Computed values

With DFT-r2SCAN, we obtain for MnRhPdAl (I-4m2) a number of electrons in occupied 3d states per Mn atom of 5.5, a centre of gravity of the occupied Mn 3d states with respect to the Fermi energy of -3.29 eV, a number of electrons in occupied 4d states per Rh atom of 8.5, a centre of gravity of the occupied Rh 4d states with respect to the Fermi energy of -2.87 eV, a number of electrons in occupied 4d states per Pd atom of 9.3 and a centre of gravity of the occupied Pd 4d states with respect to the Fermi energy of -4.02 eV.
With DFT-r2SCAN, we obtain for Cu2MnSnTe2S2 (#5) a largest on-site spin moment (sphere-integrated) of 4.16 μ_B.
With r²SCAN+rVV10 shifted to the HSE06 gap, we obtain for Rb4Ca3Br10 (#139) a photon energy hν at the 1 per micron onset of direct absorption of 5.60 eV, a computed absorption threshold measured from the band-gap energy of 0.27 eV, a photon energy hν at the 10 per micron onset of direct absorption of 6.28 eV, an absorption coefficient at 589 nm from direct transitions of 0.00 per μm and an ideal solar cell efficiency for a 0.5 μm thick absorber with direct absorption only of 0.0 %.
Calculations on Pt2ZnAl3 (#26) with DFT-r2SCAN yield a bulk modulus B0 of 142 GPa.
With r²SCAN+rVV10, we obtain for C4H12AgNS5 (#9) a Vzz(Ag) of 6.99 ×10²¹ V/m², an EFG asymmetry parameter η at the Ag site of 0.20, a Vzz(N) of -0.23 ×10²¹ V/m², an EFG asymmetry parameter η at the N site of 0.78, a magnitude of e²qQ/h at the N site of 0.112 MHz and a highest zero-field quadrupole resonance frequency of the N nuclei of 0.105 MHz.
With DFT-r2SCAN, we obtain for Mg14HfBi (#187) an interband contribution to ε2 at 3 eV of 8.1 and an interband contribution to ε2 at 5 eV of 1.8.
With r²SCAN+rVV10, we obtain for Bi3Se4Br (#12) a K/μ of 2.13, a vl of 2.76 km/s, a transverse elastic wave velocity vt of 1.48 km/s, a mean acoustic wave velocity of 1.66 km/s, a Debye characteristic temperature of 161 K and a glass limit of κ_lat of 0.34 W/(m K).
Calculations on TaNbW2B4 (#25) with DFT-r2SCAN yield a R at λ = 450 nm of 47 %, a R at λ = 550 nm of 53 %, a R at λ = 633 nm of 54 % and a R at λ = 650 nm of 56 %.
Calculations on Sc6As2P3S (#12) with DFT-r2SCAN yield a number of electrons in occupied 3p states per P atom of 4.1, a centre of gravity of the occupied P 3p states with respect to the Fermi energy of -3.18 eV, a number of electrons in occupied 3p states per S atom of 4.8 and a centre of gravity of the occupied S 3p states with respect to the Fermi energy of -4.83 eV.
With DFT-r2SCAN, we obtain for Y3Ru4Ga4 (I-43m) an ε1 at 633 nm of 1.6 and an imaginary relative permittivity (2nk) at 633 nm of 14.
With DFT-r2SCAN, we obtain for ZrTa (#129) an ε1 at 633 nm of -9.6 and an imaginary relative permittivity (2nk) at 633 nm of 14.
With DFT-r2SCAN, we obtain for Rh3Bi2S2 (R-3m) a magnitude of the Rh spin magnetic moment with spin-orbit coupling of 0.18 μ_B.